Computed values

r2SCAN+D3(BJ) predicts that the tetragonal Ti5Zn2Al(100) surface [I4/mmm] (7.9 Å thick film) has a density of states within about 0.2 eV of the Fermi energy of 1.014 states/eV per atom. HSE06 predicts that tetragonal Ti3GeO8 [P-4m2] has a calculated widest gap in the density of states around EF of 3.593 eV and a calculated occupied-unoccupied gap of 3.593 eV. MS-B86bl gives a neutral Ba interstitial in Ba2TiNbO6 [Fm-3m] (30-atom cell) a density of states within about 0.4 eV of the Fermi energy of 0.238 states/eV per atom. r²SCAN predicts that the tetragonal Ta3Mo4Cr(110) surface [P4/mmm] (11.1 Å thick film) has a workfunction of 4.6 eV. r²SCAN predicts that a Nb-for-vanadium substitution (12-fold site) in tetragonal V5Sb4 [I4/m] (1 in every 15 substituted) has a ΔE_sub of -0.2 eV. r²SCAN predicts that CaSi3 [I4/mmm] has a density of states within about 0.4 eV of the Fermi energy of 0.316 states/eV per atom. HSE06 predicts that a neutral Li vacancy defect in rhombohedral LiSnS2 [R-3m] (28-atom host supercell, chemical potentials taken from the elemental phases) (remark: doubtful: it includes the strain energy of another functional's geometry) has a formation enthalpy of 1.8 eV. HSEsol predicts that Sb substituting for Ge in Ti3Ge [Pm-3n] (1 in 8) has a density of states within about 0.4 eV of the Fermi energy of 0.990 states/eV per atom.